First-principles data

crystal & space group & functional & colour parameter L* & CIELAB red-green coordinate a* & CIELAB b* (+ yellow, − blue) & C*$_{ab}$ \\
\hline
YScCu & Pnma & r2SCAN meta-GGA & 76 & 3 & 3 & 4 \\
ScHf5 & Cm & r2SCAN meta-GGA & 79 & -6 & 0.00 & 6 \\
orthorhombic Y$_4$Pd$_3$Al & Pmm2 & r2SCAN meta-GGA & 79 & -3 & 12 & 12 \\
orthorhombic Ti$_3$IrN & Cmcm & r2SCAN meta-GGA & 76 & -1 & 3 & 3 \\
tetragonal CoPd$_8$ & I4/mmm & r2SCAN meta-GGA & 87 & 1 & 3 & 3 \\
orthorhombic Mg$_6$Ag$_5$Ga & Cmmm & r2SCAN meta-GGA & 92 & 0.00 & -1 & 1 \\
TaNi6Ga & P-6m2 & r2SCAN meta-GGA & 81 & 2 & 1 & 2 \\
tetragonal CaNiGe & P4/nmm & r2SCAN meta-GGA & 75 & -7 & 11 & 13 \\
tetragonal ZnGa$_2$Bi$_2$ & P4/mbm & r2SCAN meta-GGA & 94 & 0.00 & 2 & 2 \\
monoclinic Ag$_2$TeS$_3$ & C2/c & r2SCAN meta-GGA & 78 & -1 & -2 & 3 \\
HfTiCSe & P-6m2 & r2SCAN meta-GGA & 70 & 0.00 & 13 & 13 \\
monoclinic Sr$_2$Ir$_2$Ga$_3$ & C2/m & r2SCAN meta-GGA & 73 & 2 & 8 & 9 \\